Calculated properties

Within r2SCAN, PdZnIn in Cmcm is found to have a volume of 17.2 Å³ per atom.
DyCd in Pm-3m was studied in r2SCAN, where its volume equals 25.7 Å³ per atom.
Ni4PdPt in Pmmm was studied in r2SCAN, where its volume equals 12.2 Å³ per atom.
Within r2SCAN+rVV10, C20H12N4S2Se2 in P21/c is found to have a volume of 11.1 Å³ per atom.
tetragonal SrRhIrB2 in I-4m2 was studied in r2SCAN, where its volume equals 16.2 Å³ per atom.
trigonal AcCrTeO6 in P312 was studied in r2SCAN+U, where its volume equals 14.0 Å³ per atom.
Within r2SCAN, orthorhombic YMo2Fe10 in Immm is found to have a volume of 13.7 Å³ per atom.
La4RuSi in C2/c was studied in r2SCAN, where its volume equals 29.4 Å³ per atom.
tetragonal Rb2SeBr4Cl2 in I4/mmm was studied in r2SCAN+rVV10, where its volume equals 30.4 Å³ per atom.
trigonal NaGaHfCl6 in P-31c was studied in r2SCAN+rVV10, where its volume equals 27.1 Å³ per atom.
Tl3Sc2PuSe6 in C2/m was studied in r2SCAN+rVV10, where its volume equals 27.0 Å³ per atom.
monoclinic MnAu3In in P2_1/m was studied in r2SCAN, where its volume equals 18.8 Å³ per atom.
rhombohedral LiCa2Pd3 in R-3m was studied in r2SCAN, where its volume equals 18.6 Å³ per atom.
Within r2SCAN+U+rVV10, monoclinic Tl2VI4Br2 in C2/m is found to have a volume of 33.8 Å³ per atom.
Within r2SCAN+rVV10, tetragonal Fr2GeCl4 in I4/mmm is found to have a volume of 34.2 Å³ per atom.
Within r2SCAN, tetragonal Sc2CoAgC in P4/mmm is found to have a volume of 15.4 Å³ per atom.